Computed values

magnesium sulfide (MgS) [P4/m] was studied in r2SCANh, where its D_calc equals 2.57 g/cm³ and its energy above the convex hull of competing phases equals 49 meV atom⁻¹. When MgS (cubic, Fm-3m) is measured, the density is 2.68 g/cm³ (theoretical density).
indium monotelluride (InTe) [Cmcm] was studied in r2SCAN+rVV10, where its D_calc equals 6.46 g/cm³, its energy above the convex hull of competing phases equals 106 meV atom⁻¹, its E_coh equals 2.91 eV atom⁻¹ and its electronic density of states at the Fermi level N(EF) equals 0.30 per eV per atom. Measurements on InTe (I4/mcm) find a density of 6.29 g/cm³ (298 K).